Simulation summary

Task: estimate the PBEsol+DMFT at 600 K, paramagnetic result for Ti8N5 (space group R-3m) (double counting: following, bands: pbesol, kelvin: 600).
Answer: paramagnet's gap by DMFT 0.0 eV, mass enhancement by DMFT 1.19, electronic heat capacity coefficient γ by DMFT, per formula unit 25.1 mJ/(mol K²), lasting local moment by DMFT 0.11 μB and instantaneous local moment by DMFT 1.553 μB